- orthorhombic Ti3Mo2WGe2Si (space group Amm2): r2SCAN meta-GGA computed band gap 0.00 eV
- Al3BN3P (space group P3m1), on the lattice of Ga3BN3P: B3PW91 computed band gap 2.51 eV
- TeAsI (space group P63mc): r²SCAN+D3(BJ) computed band gap 1.17 eV
- cubic KPN2 (space group Fd-3m): PBEsol0 computed band gap 4.47 eV